First-principles data

Formula  Space group  System  Method  Remark  Result
aqueous Ge–H oxidation of germanium, modeled as a GeH(GeH₃)₂-H cluster, with H₂O₂ as the oxidant  -  one-step oxidation pathway at c_etchant = 1 M, model with 6 additional explicit H₂O  ωB97M-V/C-PCM//B3LYP-D4  this method missed its lab check  relative Gibbs energy of the pre-reactive complex (25 °C, separated reactants as zero) 48.3 kJ/mol; ΔG of the product complex vs. separated reactants (25 °C) -329.2 kJ/mol
benzene adsorbed on bare anatase TiO2(101)  -  intact molecule, surface coverage 0.86 nm^-2  r²SCAN+rVV10  -  closest bonding distance of adsorbate C to surface Ti 3.03 angstrom
monoclinic HfO₂  #14  titanium interstitial, ground-state configuration in each charge state  HSE  not checked against measurements  formation enthalpy change ΔH_f of the defect (q = +4, E_F = E_VBM) at -1.5% hydrostatic volumetric strain 223 meV; formation enthalpy change ΔH_f of the defect (q = +4, E_F = E_VBM) at +1.5% hydrostatic volumetric strain -297 meV; formation enthalpy change of the defect in charge state +4 with -2% equibiaxial strain in the (001) plane, Fermi energy at the valence-band edge 205 meV; formation enthalpy change of the defect in charge state +4 with +2% equibiaxial strain in the (001) plane, Fermi energy at the valence-band edge -459 meV; formation energy change ΔE_form at the VBM for defect charge +4 (uniaxial stress ∥ [100], -1% strain) -15 meV; formation energy change ΔE_form at the VBM for defect charge +4 (uniaxial stress ∥ [100], +1% strain) -8 meV
Si2H6 adsorbed on amorphous Al2O3 with 7.2 OH per nm²  -  coverage 0.90 per nm², intact  ωB97M-V//r²SCAN+rVV10  not checked against measurements; one small patch, and a learned potential made the glass; the surface is metastable, as it has a lower form  ΔE_ads (negative means binding) -0.69 eV
non-crystalline In–Ga–Zn oxide with [In]:[Ga]:[Zn] = 1:3:2  -  O atom (bonded to 2 In, 1 Ga and 1 Zn; 3.49 Å from the defect) at an O vacancy holding one H (charge +1; as H on metal; the missing O was bonded to 1 In, 1 Ga and 1 Zn; nearest metals Zn at 1.8 Å, In at 2.2 Å, Ga at 2.7 Å, Zn at 3.3 Å and Zn at 3.7 Å)  HSE06 on r²SCAN geometries  such values missed their lab check; a learned potential made the glass  ¹⁷O NMR quadrupolar coupling parameter C_Q -3.14 MHz
one Nb atom on free-standing graphene with a six-atom hole (one ring) whose 6 rim atoms each carry one F  -  -  RPBE on r²SCAN+rVV10 geometries  not checked against measurements; a trap on the path costs more to leave  energy barrier for passing through the monolayer from the landing site 0.41 eV
decomposition of chemisorbed or physisorbed SiClCH₂CHCH₂ to surface-bound SiCH₂CHCH₂ and Cl on Ni/Si-terminated NiSi(111)  -  -  optB88-vdW//rev-vdW-DF2  not checked against measurements; the surface itself rearranges; a pose that displaces a surface atom is lower  energy of reaction with all species adsorbed separately -0.15 eV
pristine Ru(0001)  -  ordered monolayer of the sulfonic acid C8H18O3S (R-SO3H → RSO3* + ½ H2, R = octyl), 4.54 molecules/nm², 2 per cell  optB88-vdW on rev-vdW-DF2 geometries  not checked against measurements  grafting energy per molecule from the vapour onto the ungrafted surface (favourable when negative) -2.74 eV
α-cristobalite SiO2(101) with 4.9 single silanols per nm², after replacing 4.9 OH per nm² by Cl  -  removal of one surface atom as SiCl4(g), 1.63 nm² cell  rev-vdW-DF2//r²SCAN+rVV10  not checked against measurements; an upper bound  lowest-energy removal cost among the sites examined, any ligands taken off the surface 12.37 eV
the gas-phase reaction Ru(CO)4(SMe2) → Ru(CO)4 + Me2S  -  -  ωB97M(2)//PBE0-D3(BJ)  this method missed its lab check  reaction enthalpy for bond cleavage at 298 K 118.5 kJ/mol
gas-phase dissociative electron attachment e⁻ + GeH3(NEtMe) → GeH2(NEtMe)⁻ + H  -  -  B2GP-PLYP-D3(BJ)//ωB97X-D3(BJ)  not checked against measurements  thermochemical onset at 0 K 1.83 eV
bare a-InGaZnO₄  -  surface Zn atom (bonded to 4 O; 1.6 Å below the adsorbate-free surface's top heavy atom) beside reacted Ta(NMe2)5 (split into C8H24N4Ta (on Ga and O) and C2H6N (on Ga)), surface coverage 0.86 nm⁻²  PBEsol ΔSCF on r²SCAN+rVV10 geometries  its lab check passed, but had no case like this; one small patch, and a learned potential made the glass; its calibration, in a metal, may not carry over; other products may be lower  Zn 2p3/2 core-electron binding energy (CEBE) from the adsorbate-free substrate's vacuum level on a scale anchored to one measured line 1026.90 eV
cubic Au  #225  free-standing (110) slab, 3.06 nm thick,, number of atomic layers N = 21  RPBE on rescaled r²SCAN geometries  not checked against measurements  energy per atom relative to the bulk crystal at 0 K 0.050 eV atom⁻¹; excess energy normalized by the nominal surface area at 0 K 0.67 J/m^2
a-In-Zn-O (cation ratio In:Zn = 1:1)  -  O atom (of a hydroxyl; neighbours Zn at 2.04 Å (which has 4 O), Zn at 2.05 Å (4 O), In at 2.24 Å (6 O); H at 0.970 Å; 0.97 Å from the defect) at interstitial H (charge +1; as a hydroxyl; nearest metals Zn at 2.5 Å, Zn at 2.5 Å, In at 2.8 Å, In at 2.9 Å and In at 3.1 Å)  LAK on r²SCAN geometries  such values missed their lab check; a learned potential made the glass  ¹⁷O NMR quadrupolar coupling parameter C_Q -7.21 MHz; asymmetry parameter of the nuclear quadrupole interaction 0.26
oxidative addition reaction IrH(CO)₃ + H₂O → IrH₂(OH)(CO)₃ in the gas phase  -  -  ωB97M-V//ωB97X-D3(BJ)  -  quantum tunnelling correction factor at 100 °C from the Eckart model for the highest transition state 4.9; quantum tunnelling correction factor at 200 °C from the Eckart model for the highest transition state 2.4; quantum tunnelling correction factor at 300 °C from the Eckart model for the highest transition state 1.8; quantum tunnelling correction factor at 400 °C from the Eckart model for the highest transition state 1.5
gas-phase electron-impact dissociative ionization CFClBr₂ + e⁻ → Cl⁺ + CFBr₂ + 2e⁻  -  -  r²SCAN-D4//ωB97X-D3(BJ)  -  thermochemical onset at 0 K 16.05 eV
a-Ga-Zn-O (cation ratio Ga:Zn = 1:1)  -  Ga atom (bonded to 4 O at 1.81 to 1.85 Å), melt-quench model no. 1, without defects  r²SCAN  such values missed their lab check; a learned potential made the glass  ⁷¹Ga quadrupole coupling C_Q (eQV_zz/h) -3.3 MHz; asymmetry parameter of the nuclear quadrupole interaction 0.87
4H-SiC  -  phosphorus interstitial, 4H phase, 1 × 10^20 cm^-3 of defects with charge +1, ignoring scattering by free carriers, mean over crystal directions  PBEsol (partly with r²SCAN force constants) + T-matrix and Boltzmann transport  the same calculation in r2SCAN missed its lab check on dopants that give free carriers; the defect's scattering is probably a little low; from a small supercell, whose images affect the defect strongly  lattice contribution to thermal conductivity at 300 K including boundary scattering with L_b = 20 nm 21.7 W/m-K; lattice contribution to thermal conductivity at 300 K including boundary scattering with L_b = 100 nm 41.3 W/m-K; lattice contribution to thermal conductivity at 300 K including boundary scattering with L_b = 1000 nm 68.3 W/m-K
Ta(NH₂)Br* → TaBr* + NH₂* on TaN(101̄1) (ε phase, N-term.)  -  -  harmonic transition-state theory on r²SCAN+rVV10//rev-vdW-DF2  the same calculation in rev-vdW-DF2 missed its lab check on barriers  log10 of the forward rate constant in s⁻¹ at 200 °C 5.6; log10 of the forward rate constant in s⁻¹ at 300 °C 6.9; log10 of the forward rate constant in s⁻¹ at 400 °C 7.8; common logarithm of the rate constant of the back reaction in s⁻¹ per site, at 300 °C and unit coverages 6.5
Si(100)-(2×1), with one H on each dimer atom  -  band of the antisymmetric deformation of CH3 bonded to C (2 modes per cell) at the reacting site after the step Si-H* + Si(nPr)Cl3 → Si-Si(nPr)Cl2* + HCl, 1.2 nm² cell  rev-vdW-DF2  not checked against measurements; the product may have lower forms  integrated IR absorption intensity per cell, polarised along the surface normal 4.9 km/mol
N diffusion into the Al/Ni-terminated NiAl(110) surface  -  1.4 × 10¹⁴ N atoms/cm², migration from the most favorable site no deeper than 2.15 Å to the most favorable one 2.15–4.3 Å deep  BEEF-vdW on rescaled rev-vdW-DF2 geometries  not checked against measurements  overall ΔE‡ (no ZPE correction) 0.98 eV
Y-substituted wurtzite GaN (33.3% cation-site substitution)  -  no applied stress, one quasirandom Ga₃₂Y₁₆N₄₈ supercell, single-domain homogeneous reversal by way of the h-BN-type structure  r²SCAN+rVV10  -  spontaneous polarization P_s (half the switched charge along c) 106.0 μC/cm²; average relative displacement of anions and cations on polarization reversal 1.163 angstrom; path-averaged effective charge of an anion -3.01 e
gaseous CoHCl  -  name: chlorohydridocobalt  ωB97M-V without VV10//ωB97X-D3(BJ)  not checked against measurements  orientationally averaged static electronic polarizability 6.50 Å³
zircon-type HfSiO₄  -  oxygen divacancy, charge +1, spin 1/2, about C2v symmetry, nucleus: Hf with 6 O at 2.09 to 2.21 Å, 2.93 Å from the atom with the most spin  HSE  hardly checked against measurements for such a metal; the orbital term is left out, and may be large; the isotropic part lacks core polarization  smallest-magnitude principal value of the ¹⁷⁷Hf hyperfine tensor -25.3 MHz; ¹⁷⁷Hf A-tensor eigenvalue of intermediate magnitude -34.0 MHz; ¹⁷⁷Hf HFC principal value A_ii (greatest in magnitude) -35.2 MHz